crystal & symmetry & system & method & remark & result \\
\hline
the reaction CH2CO* → CH2* + CO* on Si-terminated MnP-type RhSi(011) (axes b < a < c) & - & - & optB88-vdW//rev-vdW-DF2 & the same calculation in rev-vdW-DF2 missed its lab check & forward barrier E_a,fwd, referenced to the adsorbed reactant 0.85 eV; transition-state level on the energy profile, with the gas-phase reactant as zero -0.78 eV \\
HCOOH precursor or reactant on a fluorinated monoclinic HfO2(-111) surface with 18.3 fluorine atoms per nm² & - & adsorbed as the whole molecule, 0.76 per square nanometre & r2SCAN+rVV10 & the surface is metastable, as it has a lower form; a bond of the surface opens & Bader charge on the adsorbate (net, positive for electron loss) 0.08 e; adsorption-induced change in vacuum level, ΔE_vac -0.52 eV \\
tetragonal In & I4/mmm, tetragonal & body-centred tetragonal structure, in tension along [001], other stresses relaxed & r2SCAN meta-GGA & in r2SCAN the structure is unstable, or nearly so, even before it's strained & bond length d of the most stretched In–In pair at a tensile strain of 27.5% 3.862 angstrom; bond length d of the most stretched In–In pair at a tensile strain of 30% 3.913 angstrom; bond length d of the most stretched In–In pair at a tensile strain of 32.5% 3.964 angstrom; bond length d of the most stretched In–In pair at a tensile strain of 35% 4.016 angstrom; bond length d of the most stretched In–In pair at a tensile strain of 37.5% 4.068 angstrom; bond length d of the most stretched In–In pair at a tensile strain of 40% 4.120 angstrom \\
adsorbed Pd cluster of size n = 2 on W(110) & - & minimum-energy configuration found, non-reacted with the surface & DFT (PBEsol) & the same calculation in r2SCAN+rVV10 missed its lab check & E_b/n relative to isolated adatoms (positive = attractive) 0.05 eV; single-atom removal energy, referenced to an isolated adatom on the surface 0.11 eV; excess energy per atom relative to the bulk metal -0.64 eV; binding energy per atom relative to free atoms (positive = bound) 5.08 eV \\
wurtzite AlN with Be on 18.8% of the cation sites and compensating vacancies on 6.25% of the N sites & - & stress-free, Al39Be9N45 SQS supercell, one configuration, monodomain & r2SCAN+rVV10 & this method missed its lab check & piezoelectric modulus d33 5.7 pm/V; piezoelectric modulus d31 -2.3 pm/V; piezoelectric modulus d15 -2.3 pm/V; thin-film piezoelectric coefficient d33,f along c, substrate-clamped 4.27 pm/V \\
Ca atom dissolved interstitially in amorphous Si4O5N2 & - & +2 charge state, Fermi level at the middle of the gap, averaged over supercells using the most stable site in each & DD-PBE0 on r2SCAN geometries & not checked against measurements; a learned potential made the glass & dissolution energy with respect to a free Ca atom -3.80 eV \\
bare Ru(0001) surface & - & reaction [C4H10O3P]H* + Ru(EtCp)2 → [C4H10O3P]Ru(EtCp)* + EtCpH (Ru(EtCp)2 = bis(ethylcyclopentadienyl)ruthenium) at a full inhibitor layer of butylphosphonic acid (bound by BuPO3H2 → PC4H10O3* + ½ H2; 5.7 per nm²), at a gas pressure of 10 Pa, in a 1.57 nm² simulation cell & transition-state theory on optB88-vdW//r2SCAN+rVV10 & not checked against measurements; from a constrained structure, not a true saddle; the final products' energy is unknown; the reference layer relaxed to a lower form; with estimated vibrations & log10 of the net turnover frequency in s⁻¹ at 150 °C, neglecting competing reactions -78.2; log10 of the net turnover frequency in s⁻¹ at 250 °C, neglecting competing reactions -63.6; log10 of the net turnover frequency in s⁻¹ at 350 °C, neglecting competing reactions -53.6 \\
alpha-quartz SiO2 & P3221 & P on Si's site next to interstitial H, charge 0, C1 symmetry, atom: the defect's H, with 1 P as neighbours & r2SCAN meta-GGA & - & highest local vibrational mode (LVM) frequency with only this atom allowed to move 2409 cm^-1; single-atom vibrational frequency along the axis of intermediate stiffness with all other atoms frozen 1398 cm^-1; Einstein wavenumber along the softest principal axis (all other atoms fixed) 1201 cm^-1 \\
aqueous cleavage of the Sn-O bond of Sn(CH3)(OH)2-OSn(OH)2CH3 (a cluster model of a tin-oxo resist) by HO2⁻ (keeping its O-O bond) & - & with 3 extra explicit water molecules and 1 M etchant, route where the new group first attaches to the metal & ωB97M-V/SMD//B3LYP-D4 & this method missed its lab check; rough, as its top isn't a saddle; the metal has fewer neighbors than in many solids, so may react far more easily than its film; the metal may hold too few waters; ωB97M-V's barriers on metals are below measured ones; forms with a further bridge, which can be much lower, were left out & effective activation Gibbs energy at 25 °C (maximum rise above the lowest preceding minimum, reactants included) 37.1 kJ/mol; log10(k_Eyring/s⁻¹) per bond at 25 °C with 1 mol/L etchant 6.3 \\
fluorinated (10-10) facet of wurtzite-phase ZnO carrying 11.9 F per square nanometre & - & reaction Zn(CH3)2* → Zn vacancy + Zn(CH3)2(g) at a top Zn atom (originally bonded to 4 F and 1 O), 1.34 nm² supercell & ωB97M-V//r2SCAN+rVV10 & not checked against measurements; a state may be metastable; the surface is metastable, as it has a lower form & desorption energy of the etching product 1.04 eV \\
gaseous Ru(PF3)4 & - & name: tetrakis(trifluorophosphine)ruthenium & binary-encounter-Bethe (BEB) theory on Hartree-Fock orbitals with an ωB97M-V threshold & not checked against measurements; Hartree-Fock's electronic state may differ from DFT's & total EI cross section (70 eV) 22.2 Å²; total EI cross section (100 eV) 23.8 Å²; total EI cross section (200 eV) 21.8 Å²; total EI cross section (500 eV) 14.3 Å²; total EI cross section (1000 eV) 9.13 Å² \\
Si-I & - & substitutional Tc impurity, most stable geometry for each charge state & HSE06 hybrid DFT & - & charge-state -1 relaxation volume, Fermi level pinned to the valence band edge -0.4 Å^3; relaxation volume ΔV_rel of the -1 charge state, Fermi energy at the conduction band edge 2.4 Å^3; strain derivative of the defect formation energy, dE_f/dε, for biaxial tension in the (001) plane, q = -1, E_F at the VBM 3 meV/%; strain coefficient of the formation energy for uniaxial stress along [110], tension positive, charge state q = -1, E_F = VBM 1 meV/% \\